[r2SCAN] a-InGaZnO4 obtained at a quenching rate of 3 K ps⁻¹, 12 non-hydroxyl O atoms (those within 4 Å of the defect) at interstitial H (charge -1; as a hydroxyl; nearest metals Zn at 2.5 Å, Ga at 2.7 Å, Ga at 2.8 Å, Zn at 2.8 Å and In at 2.9 Å) (remark: not checked against measurements; a learned potential made the glass; metals trap two of the electrons, and in HSE06 such forms are almost never as stable as charge +1; without the cell's charged background, about 0.2 eV higher per unit of positive charge): average initial-state O 1s BE shift vs. the same atoms in the defect-free cell = -0.05 eV
[harmonic transition-state theory on RPBE//rev-vdW-DF2] reaction Ru(tmm)(CO)3* → Ru(CH2C(CH)CH2)(CO)3* + H* on Ru(0001) precovered with 1.9 tmm per nm², 1.59 nm² cell, tmm: trimethylenemethane (remark: may be too fast, as any rise to the separated fragments isn't counted): log10 of the forward rate coefficient in s⁻¹ at 200 °C = 9.3, log10 of the forward rate coefficient in s⁻¹ at 300 °C = 9.9, log10 of the forward rate coefficient in s⁻¹ at 400 °C = 10.4, log10 of the probability of reaction per impinging gas molecule at 300 °C, provided the layer does not block it = -6.9
[transition-state theory on ωB97M-V//r2SCAN+rVV10] model SiOCH: methylated a-SiO2, 2.8 Si-CH3 nm⁻², 1.4 OH nm⁻², (tert-butylimido)tris(dimethylamido)tantalum adsorbed on a full inhibitor layer of (dimethylamino)trimethylsilane (bound by SiMe3(NMe2) + H* → SiC3H9* + C2H7N; 0.7 per nm²), 1.45 nm² cell, gas at 10 Pa (remark: not checked against measurements; one patch of a glass that a learned potential made; the slab may have a lower form; with estimated vibrations): log10 of the fractional coverage of physisorbed or chemisorbed intact molecules in equilibrium with the gas at 250 °C, not counting reactions = -6.5
[r2SCAN] baddeleyite-type hafnium oxide, B interstitial defect (B_i), charge +1, atom: Hf with 7 O at 2.04 to 2.19 Å and 1 B at 2.57 Å, 2.6 Å from the defect: ground-state partial charge on hafnium from Bader analysis = 2.62 e, Bader charge difference Δq of Hf (defective minus pristine crystal) = -0.03 e